When C on Si's site next to F on O's site in α-quartz SiO2 [P3221] (charge 0, spin 1/2, about C1 symmetry, nucleus: O with 1 C at 1.36 Å and 1 Si at 1.64 Å, 1.36 Å from the atom with the most spin) is calculated with HSE06, the integrated p spin density inside the atomic PAW sphere is 0.064 electrons.